Computed values

[DFT (LDA)] In2PBi (space group P3m1): volume = 30.4 Å³ per atom
[rVV10] Sc2Al2BiSb (space group I4mm): density of states within about 0.2 eV of the Fermi level = 0.431 states/eV per atom
[AM05] RhPtZnIn (space group Pmmm): density of states within about 0.2 eV of the Fermi level = 0.261 states/eV per atom, mean Fermi velocity = 6.241 10⁵ m/s, Drude plasma energy (mean over directions) = 4.872 eV, resistivity times mean free path, ρλ (mean over directions) = 16.80 10⁻¹⁶ Ω m²
[DFT (r2SCAN)] ordered BaGa0.5Al3.5 (space group P-4m2) (remark: doubtful): density of states within about 0.2 eV of the Fermi level = 0.191 states/eV per atom